Simulation summary

Calculations on the Sc-Cu pair (Sc_Hf–Cu_i) in baddeleyite-type HfO2 (charge +2) with r2SCAN meta-GGA (remark: such values missed their lab check, which had only other elements) yield an initial-state Hf 4f binding-energy shift from the perfect crystal (one atom 3.1 Å from the defect's centre) of 0.59 eV, an initial-state Hf 4f binding-energy shift from the perfect crystal (one atom 3.4 Å from the defect's centre) of 0.63 eV and an initial-state Hf 4f binding-energy shift from the perfect crystal (one atom 3.9 Å from the defect's centre) of 0.58 eV.